According to r²SCAN, the (001) surface plane of Y6In3O2 in I4/mmm, No. 139 has an Ead (intact N2, r2SCAN) of -1.21 eV.
At the the study of a defect (r²SCAN, against HSE06's band edges) level, Os on Ag's site in Ag2CdSiTeS3 in Cm shows a defect formation enthalpy at mid-gap EF under the growth conditions most favourable to the defect of 3.35 eV.